DFT results

Calculations on In on Si's site next to interstitial O in diamond cubic Si (space group Fd-3m) (net spin 0 μB at charge +1 and 1 μB at charge 0) with DFT-HSE06 (remark: such energies were too low in their lab check) yield a vertical emission energy if radiative (electron capture at charge +1) of 0.69 eV and a vertical photoionization energy (hole release from charge +1) of 0.45 eV. Calculations on vanadium on the Ti site in anatase (TiO₂) (spin-polarized, total moment 1 μB at charge state 0 and 2 μB at charge state -1) with HISS (remark: such values missed their lab check) yield a vertical emission energy if radiative (electron capture at charge 0) of 0.12 eV and a vertical photoionization energy (electron release from charge -1) of 2.40 eV. With DD-r2SCAN, we obtain for a vacant O site neighboring a vacant O site in Hf1 O4 Zr1 (space group Pc) (O sites coordinated by 2 Hf + 1 Zr (mean bond 2.11 Å) and by 2 Hf + 2 Zr (mean bond 2.19 Å), magnetic moment 0 μB for q = +2 and 1 μB for q = +1) (remark: a lower electronic state was found; such values missed their lab check) a vertical emission energy if radiative (electron capture at charge +2) of 0.91 eV and a vertical photoionization energy (electron release from charge +1) of 3.37 eV. With HISS, we obtain for a vacant O site neighboring a H interstitial in monoclinic HfO₂ (O site with 4 Hf ligands, mean bond length 2.20 Å, net spin moment 0 μB when the charge is -1 and 1 μB when it is -2) (remark: the host also self-traps holes; such values missed their lab check) a vertical emission energy if radiative (hole capture at charge -2) of 5.33 eV. With DFT-r2SCAN, we obtain for Tc on the Zr site in monoclinic ZrO₂ (spin-polarized, total moment 2 μB at charge state -1 and 1 μB at charge state -2) (remark: the spin is unsure; the host also self-traps holes; such energies were too low in their lab check) a vertical emission energy if radiative (hole capture at charge -2) of 3.28 eV. Calculations on a vacancy of Si next to interstitial O in 4H-SiC (space group P63mc) (on the hexagonal site of Si, net spin 1 μB at charge +1 and 0 μB at charge 0) with DFT-HSE06 (remark: the same atoms are lower as another defect; the spin is unsure; may be a broken-symmetry spin state; such energies were too low in their lab check) yield a vertical emission energy if radiative (electron capture at charge +1) of 1.41 eV, a vertical photoionization energy (electron release from charge 0) of 2.96 eV, a vertical emission energy if radiative (hole capture at charge 0) of 0.18 eV and a vertical photoionization energy (hole release from charge +1) of 1.73 eV. Calculations on Mg on the Ga site neighboring a vacant N site in wurtzite GaN (spin-polarized, total moment 0 μB at charge state +2 and 1 μB at charge state +1) with HISS (remark: one charge is never the lowest (negative U); such values missed their lab check) yield a vertical emission energy if radiative (electron capture at charge +2) of 1.74 eV, a vertical photoionization energy (electron release from charge +1) of 3.74 eV, a vertical emission energy if radiative (hole capture at charge +1) of 0.31 eV and a vertical photoionization energy (hole release from charge +2) of 2.31 eV. With DFT-r2SCAN, we obtain for C on the O site in bixbyite In₂O₃ (spin-polarized, total moment 0 μB at charge state +6 and 1 μB at charge state +5) (remark: it has rearranged away from the named sites; one charge is never the lowest (negative U); an unsure charge correction; the host also self-traps holes; such energies were too low in their lab check) a vertical emission energy if radiative (hole capture at charge +5) of 0.12 eV. With DFT-HSE06, we obtain for Na on Al's site in wurtzite AlN (space group P63mc) (net spin 3 μB at charge +1 and 2 μB at charge 0) (remark: the spin is unsure; such energies were too low in their lab check) a vertical emission energy if radiative (electron capture at charge +1) of 4.13 eV, a vertical photoionization energy (electron release from charge 0) of 5.29 eV, a vertical emission energy if radiative (hole capture at charge 0) of 0.31 eV and a vertical photoionization energy (hole release from charge +1) of 1.46 eV. With DFT-HSE06, we obtain for Ge on Al's site in alpha-Al2O3 (space group R-3c) (net spin 1 μB at charge 0 and 0 μB at charge -1) (remark: one charge is never the lowest (negative U); such energies were too low in their lab check) a vertical emission energy if radiative (electron capture at charge 0) of 1.08 eV, a vertical photoionization energy (electron release from charge -1) of 4.51 eV, a vertical emission energy if radiative (hole capture at charge -1) of 3.60 eV and a vertical photoionization energy (hole release from charge 0) of 7.04 eV. Calculations on Mn on Y's site in cubic Y2O3 (space group Ia-3) (on the Y site with 6 O neighbours at a mean 2.28 Å, net spin 3 μB at charge +1 and 4 μB at charge 0) with DFT-HSE06 (remark: the host also self-traps holes; such energies were too low in their lab check) yield a vertical emission energy if radiative (hole capture at charge 0) of 0.44 eV and a vertical photoionization energy (hole release from charge +1) of 3.58 eV.